First-principles data

At the rev-vdW-DF2 level, GeBi3SbTe7 (P3m1) (-1.5% biaxial strain in the (0001) plane) shows an average volume per atom of 32.5 Å3/atom.